First-principles data

Li4GeO4 (Cmcm), interstitial O; r²SCAN with HSE06 band edges (remark: further charges may be stable); zero-phonon energy for hole capture at a centre of charge -2 3.63 eV; reorganisation energy λ for hole capture by a centre of charge -2 1.31 eV; average phonon energy for hole capture in charge state -2 48 meV; lower bound to the Huang-Rhys S factor for hole capture at a centre in charge state -2 27.5; classical barrier height E$_b$ for nonradiative h⁺ capture at q = -2 1.03 eV; PL peak position for radiative hole capture by the -2 charge state 2.32 eV
La4Si2O7Se3 (I41/amd), P on Si's site; DD-RSH-CAM; (+1/-1) transition level above the valence band 3.20 eV; (+1/-1) transition level below the conduction band 0.70 eV
ordered Hf$_{0.75}$Ti$_{0.25}$O$_2$ (P$\bar{1}$), point defect $\mathrm{Ti_{Hf}}$, 2i position, fractional coordinates 0.22, 0.79, 0.77; DFT-HSE06; (0/-1) acceptor level above the valence band 3.81 eV; (0/-1) acceptor level below the conduction band 0.85 eV
Sc2GeSe4 (Fd-3m), Mg on Sc's site, in the growth that favours it most; r²SCAN+rVV10 with HSE06 band edges; E$_f$(q = 0, E$_F$ = E$_{VBM}$) 0.31 eV; E$_f$(q = -1, E$_F$ = E$_{VBM}$) 0.33 eV
Gd2US5 (Pnma), (100) surface, ending in half a plane of S over U; DFT-r2SCAN; surface energy γ 0.88 J/m2
Mn3YBa4O12(10-11) (R-3m), top layer half a plane of Y, then Ba; DFT-r2SCAN; m$_{loc}$ of the uppermost Mn sites 1.63 Bohr magnetons
chalcopyrite CdSnAs2 (I-42d), (101) surface, ending in Cd over As and Sn; r²SCAN+rVV10; WF 4.90 eV
Y$_2$S$_3$ (yttrium sulfide) (Pnma), (101) facet, outermost layer S, subsurface S and YS, from the bulk band edges; DFT-HSE06; CBM depth below vacuum 5.07 eV